Computed values

r²SCAN+rVV10 run on amorphous SiO2 (4.1 OH/nm²), etch step (*O)3Si(OH) + HF(g) + H2O(g) → (*O)3SiF + H2O(g) + H2O(g) (HF replacing OH, with H2O as the proton's relay), four-coordinate silicon site, initial bond distances to oxygen 1.60, 1.63, 1.64 and 1.64 Å, 1.45 nm² cell (remark: this method missed its lab check on barriers; one patch of a glass that a learned potential made; one site of one small amorphous model; the surface is metastable, as it has a lower form) finished: E(TS) − E(adsorbed state) = 0.78 eV, ETS − E_separated reactants = -0.67 eV, Ea,rev (from the adsorbed products) = 0.65 eV, overall activation energy with desorption included, taken as the largest climb from any state to a later one = 1.11 eV
HSE06-D3(BJ)//r²SCAN+rVV10 run on dimer-reconstructed Si(100)-(2×1) surface with each dimer atom capped by one H, etch step (*Si)2(*SiH)GeF + HF(g) + H2O(g) → (*Si)(*SiH)GeF2 + *SiH + H2O(g) (HF breaking the Ge-Si back bond, with H2O as the proton's relay; Ge in place of the reacting Si atom), in-plane supercell area: 1.18 nm2 (remark: r2SCAN+rVV10 missed its lab check on barriers) finished: E(TS) − E(adsorbed state) = 2.02 eV, ETS − E_separated reactants = 1.08 eV, Ea,rev (from the adsorbed products) = 1.33 eV